At the HSE06 level, VMoN2 (P-6m2) shows a density of states within about 0.2 eV of the Fermi energy of 0.385 states/eV per atom and an average band velocity magnitude at EF of 5.261 10⁵ m/s.